Computed values

Within DFT (r2SCAN), IrInO₄ [P2₁/c] is found to have a DOS within ~0.4 eV of E_F of 0.499 states/eV per atom.

Within DFT (r2SCAN), ordered Na₀.₅Li₀.₅SnBr₃ [R3] is found to have a directional harmonic mean hole mass ⟨1/m_h*⟩⁻¹ of 1.136 mₑ.